Formula & Space group & Functional & Remark & Result \\
\hline
Ba$_{2}$O$_{4}$Ta & I4/mmm, no. 139 & r2SCAN meta-GGA & - & average volume per atom 16.0 Å^3/atom \\
VHg & Pm-3m & AM05 & not the ground state & calculated band gap 0.00 eV \\